DFT-HSE06 run on indium tantalate in Cmmm finished: calculated min. direct gap = 4.191 eV
DFT-r2SCAN run on Zr3Ni4Bi2Sb2 in Fmm2, vanadium at the zirconium position (site 2 of 2), 1-in-9 replacement finished: total spin magnetic moment of the cell = 1 μB, maximum site-projected spin moment = 1.493 μB
DFT-r2SCAN run on In2NP in P3m1, zirconium at the indium position (Zr_{In}) (site 2 of 6), 1-in-18 replacement (remark: doubtful) finished: substitution energy E_sub = -1.78 eV
DFT-PBEsol run on MgTiNi in P4/nmm, neutral vacancy on the magnesium sublattice (V_{Mg}), calculated in a cell of 24 atoms finished: average DOS within approximately ±0.4 eV of the Fermi level = 0.815 states/eV per atom
HSE12s run on W2SeTe3 in P2_1/m finished: calculated energy band gap = 1.15 eV
r²SCAN+SOC run on SrRuIrSi2 in I-4m2 finished: average DOS within approximately ±0.4 eV of the Fermi level = 0.394 states/eV per atom
HSE12s run on stannic oxide in P6_3/mmc finished: calculated energy band gap = 4.04 eV [expt.: SnO2 (phase not stated): band gap 3.5 eV (before swift heavy ion irradiation)]
DFT-PBEsol run on Sn4As3S in Cmmm, neutral boron interstitial (B_{i}), calculated in a cell of 32 atoms finished: average DOS within approximately ±0.4 eV of the Fermi level = 0.383 states/eV per atom
MACE-MPA-0 (machine-learned potential) run on WAl4 in Cm, In substituting for Al (site 2 of 7), 1 in 24 finished: substitution energy E_sub = 1.04 eV
DFT-r2SCAN run on Mg3La3IrPd2 in P-62m, (10-10) surface, 13.0 Å film finished: calculated energy band gap = 0.00 eV
DFT-PBEsol run on Rb2CdSbH in P2_1/m finished: Hill-averaged shear modulus GH = 8.46 GPa, Young's modulus (Voigt–Reuss–Hill average) = 21.29 GPa, Poisson's ratio νH in the Hill approximation = 0.258, longitudinal sound speed in the polycrystalline material = 2.537 km s⁻¹, polycrystalline shear wave velocity = 1.448 km s⁻¹
DFT-HSE06 run on LaYPd2 in P4/mmm, neutral palladium-on-yttrium antisite defect (Pd_{Y}), 32-atom supercell, elemental reference states (remark: doubtful: it includes the strain energy of another functional's geometry) finished: defect formation energy = 0.50 eV
BEEF-vdW run on Ag3Al5 in Cm, (010) surface, 7.3 Å film finished: E_vac − EF = 4.35 eV
HISS+SOC run on Ba2SrCa(110) surface in P4mm, 13.5 Å thick finished: calculated energy band gap = 0.00 eV
DFT-PBEsol run on LaPd2Sb2 in Cmme, calcium at the lanthanum position (Ca_{La}), 1-in-6 replacement finished: average DOS within approximately ±0.4 eV of the Fermi level = 0.411 states/eV per atom
DFT-PBEsol run on B1 indium(III) arsenide (remark: doubtful) finished: average DOS within approximately ±0.4 eV of the Fermi level = 0.550 states/eV per atom